DFT (r2SCAN) gives (Be, Ge)-codoped w-GaN with Be on 25% and Ge on 25% of cation sites (zero stress, one Ga24Be12Ge12N48 special quasirandom structure (SQS)) (remark: not checked against measurements) an a lattice parameter of 3.085 Å and a lattice parameter c of 5.026 Å.